Simulation summary

r2SCAN gives nitrogen on oxygen's site with extra hydrogen near the interface of amorphous SiO2 on amorphous InGaZnO4, model 2 (3.5 Å into the a-InGaZnO4 from interface 2) (remark: one site in one model; not checked against measurements) a binding energy (positive if bound) relative to interstitial H 5.0 Å into the amorphous InGaZnO4 (Fermi level at mid-gap of amorphous InGaZnO4) of 0.83 eV and a binding energy (positive if bound) relative to interstitial H 5.0 Å into the amorphous InGaZnO4 (Fermi level at the CBM of amorphous InGaZnO4) of 0.83 eV.